Computed values

Compound & Theory & Remark & Reaction enthalpy at 298 K [kJ/mol] \\
\hline
exchange reaction PtCl2(CO)2(g) + SiH(CH3)3(g) → PtHCl(CO)2(g) + SiCl(CH3)3(g) & CCSD(T)//ωB97X-D3(BJ) & not checked against measurements & -91.3 \\